First-principles data

| crystal | functional | W-N distance in the transition state (breaking bond) [Å] | magnitude of the transition state's imaginary frequency (rigid slab) [cm-1] | net Bader charge on the adsorbate in the transition state [e] | zero-point correction to the forward barrier [eV] |
|---|---|---|---|---|---|
| reaction W(CH3NCH2)(N(CH3)2)* → W(N(CH3)2)* + CH3NCH2* on W(110) | rev-vdW-DF2 | 3.02 | 175 | -1.10 | -0.02 |
| reaction W((CH3)3CN)2(N(CH3)2)2* → W((CH3)3CN)2(N(CH3)2)* + N(CH3)2* on Si-terminated tetragonal WSi2(112) | rev-vdW-DF2 | 2.96 | 67 | -0.78 | -0.05 |